| formula | space group | case | theory | result |
|---|---|---|---|---|
| MgGa2Se2S2 | C2 | - | ensemble Monte Carlo (on r2SCAN's valleys corrected by HSE06) | mean electron velocity over the first 50 nm of travel (E = 100 kV/cm) 1.65 10⁷ cm/s; drift velocity of electrons in an electric field of 100 kV/cm 1.43 10⁷ cm/s |
| SmMoO3 | Pnma | - | r2SCAN+U | formation energy per atom -2.94 eV atom⁻¹ |
| Li3Pt4Ge | Cmmm | spin-orbit: if heavy | Ziman's formula (on r2SCAN's electron-phonon coupling, with PBEsol's spin-orbit correction) | r2SCAN phonon-limited temperature coefficient of resistivity α at room temperature with any correction for spin-orbit coupling 0.364 % per K |
| CaOs2O6 | P42/mnm | - | DFT-r2SCAN | volume per atom 11.8 Å³/atom |